* Si, Oᵢ-In_Si complex, charge 0, spin 1/2, about Cs symmetry, nucleus: Si with 1 O at 1.62 Å, 2 Si at 2.30 Å and 1 In at 2.65 Å, with the most spin: PBEsol on HSE06 geometries (remark: the isotropic part lacks core polarization) isotropic ²⁹Si hyperfine coupling a -73.0 MHz, axial ²⁹Si hyperfine coupling b (A∥ = a + 2b) -24.2 MHz
* h-BN in P6₃/mmc, Crᵢ defect, with the pure elements as reservoirs: r2SCAN+rVV10 with HSE06 band edges (remark: a lower state may be missing; not checked against measurements) formation energy with Fermi level in mid gap 3.59 eV, most stable charge with Fermi level in mid gap 1 e
* CrB4 in Immm, r2SCAN structure, axes a < b < c: r2SCAN + Boltzmann transport with a constant relaxation time (remark: this method missed its lab check on Hall coefficients for a constant mean free path; the lattice has imaginary phonons at 295 K in one or more functionals; so anisotropic that a polycrystal's value can lie far from the mean) ordinary weak-field Hall coefficient at 295 K (negative if electron-like) (field along a) 9.31 ×10⁻¹⁰ m³/C, ordinary weak-field Hall coefficient at 295 K (negative if electron-like) (field along b) -4.30 ×10⁻¹⁰ m³/C, ordinary weak-field Hall coefficient at 295 K (negative if electron-like) (field along c) -22.1 ×10⁻¹⁰ m³/C, ordinary weak-field Hall coefficient at 295 K (negative if electron-like) (averaged over directions) -5.69 ×10⁻¹⁰ m³/C
* am-InGaZnO₄, nearest metal to an H on metal at interstitial H (charge -1): LAK on r2SCAN geometries (remark: such values missed their lab check, which had only other elements; a learned potential made the glass; some sites include a lasting rearrangement of the glass; most sites probably have a lower form) size of the quadrupole coupling C_Q of ¹¹⁵In (mean over 16 sites where that is In) 221 MHz, size of the quadrupole coupling C_Q of ¹¹⁵In (lowest of 16 sites where that is In) 111 MHz, size of the quadrupole coupling C_Q of ¹¹⁵In (highest of 16 sites where that is In) 415 MHz, scatter (1σ) of the size of the quadrupole coupling C_Q of ¹¹⁵In (over 16 sites where that is In) 86 MHz, size of the quadrupole coupling C_Q of ¹¹⁵In (mean over the 8 sites where it's bonded to 4 O and 1 H) 245 MHz, size of the quadrupole coupling C_Q of ¹¹⁵In (mean over the 8 sites where it's bonded to 5 O and 1 H) 197 MHz